DFT results

TaPt2 (space group I4/mmm), (001) surface, 4.2 Å film
functional: DFT (LDA)
density of states within about 0.2 eV of the Fermi level: 1.417 states/eV per atom

Sc2Te, (100) film, about 8 Å thick, with In for the outermost Sc
functional: vdW-DF3-opt1
density of states within about 0.2 eV of the Fermi level: 0.970 states/eV per atom

ZrAg4 (space group Immm), (001) surface, 7.3 Å film
functional: DFT-r2SCAN
density of states within about 0.2 eV of the Fermi level: 0.446 states/eV per atom

La2AsSe (space group P4/mmm), (110) surface plane, 9.1-Å-thick slab
functional: DFT-HSE06
remark: doubtful
density of states within about 0.2 eV of the Fermi level: 0.266 states/eV per atom

LaTaSi3 (space group P63/mmc)
functional: r2SCAN-L
density of states within about 0.2 eV of the Fermi level: 0.442 states/eV per atom

SmTl3 (space group Pm-3m)
functional: DFT-r2SCAN
density of states within about 0.2 eV of the Fermi level: 1.525 states/eV per atom
mean Fermi velocity: 3.220 10⁵ m/s
spin polarisation near the Fermi level: 63.07 %
largest spin moment on one atom: 5.775 μB

Mg2Y3Au3In (space group Amm2)
functional: DFT-PBEsol
density of states within about 0.2 eV of the Fermi level: 0.681 states/eV per atom
shear modulus (Hill average): 33.84 GPa
Young's modulus (Hill average): 89.49 GPa
Poisson's ratio (Hill average): 0.322
longitudinal speed of sound in a polycrystal: 3.886 km/s
transverse speed of sound in a polycrystal: 1.990 km/s

AuAl2, (311) film, about 13 Å thick, with Sn for the outermost Al
functional: DFT-r2SCAN
density of states within about 0.2 eV of the Fermi level: 0.363 states/eV per atom

BaNiSnGe2 (space group I4mm), (100) surface plane, 4.6-Å-thick slab
functional: BEEF-vdW
density of states within about 0.2 eV of the Fermi level: 0.692 states/eV per atom

Au3Ag2In (space group P2/m), (001) surface plane, 12.8-Å-thick slab
functional: TM
remark: doubtful: the k-mesh, or the interpolation on it, may be too coarse
density of states within about 0.2 eV of the Fermi level: 0.276 states/eV per atom

TaNb8 (space group I4/mmm), (100) surface plane, 14.7-Å-thick slab
functional: DFT-PBEsol
density of states within about 0.2 eV of the Fermi level: 1.144 states/eV per atom

NbPd2 (space group I4/mmm), (110) surface plane, 7.1-Å-thick slab
functional: r2SCAN+rVV10
density of states within about 0.2 eV of the Fermi level: 0.740 states/eV per atom

TiNbWAl (space group F-43m), (110) surface plane, 6.7-Å-thick slab
functional: DFT (LDA)
density of states within about 0.2 eV of the Fermi level: 0.834 states/eV per atom

MgIrGe (space group P4/nmm)
functional: DFT (LDA)
density of states within about 0.2 eV of the Fermi level: 0.415 states/eV per atom

SrCuGe (space group P63/mmc), (11-20) surface plane, 8.3-Å-thick slab
functional: DFT-HSE06
density of states within about 0.2 eV of the Fermi level: 0.524 states/eV per atom

Au5Ga2Ge2 (space group C2/m), (110) surface plane, 10.5-Å-thick slab
functional: DFT-PBEsol
density of states within about 0.2 eV of the Fermi level: 0.350 states/eV per atom